Within scalar-relativistic Hartree-Fock, an isolated system of one neutral oxygen atom and one neutral tellurium atom (lowest-lying state found, central collision (b = 0), energy in the centre-of-mass frame) (remark: not checked against measurements) is found to have a distance of closest approach at 1 eV of 1.537 Å, a distance of closest approach at 3 eV of 1.471 Å, a distance of closest approach at 10 eV of 1.333 Å, a distance of closest approach at 30 eV of 1.163 Å, a distance of closest approach at 100 eV of 0.934 Å and a distance of closest approach at 300 eV of 0.692 Å. Within scalar-relativistic PBE0, an isolated system of one neutral nitrogen atom and one neutral bromine atom (lowest-lying state found, central collision (b = 0), energy in the centre-of-mass frame) (remark: not checked against measurements) is found to have a distance of closest approach at 1 eV of 1.388 Å, a distance of closest approach at 3 eV of 1.327 Å, a distance of closest approach at 10 eV of 1.202 Å, a distance of closest approach at 30 eV of 1.039 Å, a distance of closest approach at 100 eV of 0.824 Å and a distance of closest approach at 300 eV of 0.603 Å. an isolated system of one neutral krypton atom and one neutral rhodium atom (lowest-lying state found, central collision (b = 0), energy in the centre-of-mass frame) was studied in scalar-relativistic r2SCAN (remark: not checked against measurements), where its distance of closest approach at 1 eV equals 2.100 Å, its distance of closest approach at 3 eV equals 1.903 Å, its distance of closest approach at 10 eV equals 1.658 Å, its distance of closest approach at 30 eV equals 1.408 Å, its distance of closest approach at 100 eV equals 1.136 Å and its distance of closest approach at 300 eV equals 0.902 Å. an isolated system of one neutral arsenic atom and one neutral bromine atom (lowest-lying state found, central collision (b = 0), energy in the centre-of-mass frame) was studied in scalar-relativistic Hartree-Fock (remark: not checked against measurements), where its distance of closest approach at 1 eV equals 1.890 Å, its distance of closest approach at 3 eV equals 1.787 Å, its distance of closest approach at 10 eV equals 1.598 Å, its distance of closest approach at 30 eV equals 1.368 Å, its distance of closest approach at 100 eV equals 1.078 Å and its distance of closest approach at 300 eV equals 0.827 Å. an isolated system of one neutral silver atom and one neutral lanthanum atom (lowest-lying state found, central collision (b = 0), energy in the centre-of-mass frame) was studied in scalar-relativistic Hartree-Fock (remark: not checked against measurements), where its distance of closest approach at 3000 eV equals 0.528 Å. an isolated system of one neutral sulfur atom and one neutral arsenic atom (lowest-lying state found, central collision (b = 0), energy in the centre-of-mass frame) was studied in scalar-relativistic CCSD(T) (remark: not checked against measurements), where its distance of closest approach at 1000 eV equals 0.509 Å. Within scalar-relativistic r2SCAN, an isolated system of one neutral fluorine atom and one neutral tellurium atom (lowest-lying state found, central collision (b = 0), energy in the centre-of-mass frame) (remark: not checked against measurements) is found to have a distance of closest approach at 1000 eV of 0.4871 Å and a distance of closest approach at 3000 eV of 0.3194 Å. Within scalar-relativistic Hartree-Fock, an isolated system of one neutral indium atom and one neutral osmium atom (lowest-lying state found, central collision (b = 0), energy in the centre-of-mass frame) (remark: not checked against measurements) is found to have a distance of closest approach at 300 eV of 0.991 Å, a distance of closest approach at 1000 eV of 0.745 Å and a distance of closest approach at 3000 eV of 0.549 Å.